First-principles data

| Formula | Space group | Theory | Calculated band gap [eV] |
|---|---|---|---|
| Rb2Au2SeS | Amm2 | r2SCAN | 2.24 |
| CaCu₂GeS₂Te₂ | Fmm2 | HSE06 | 1.94 |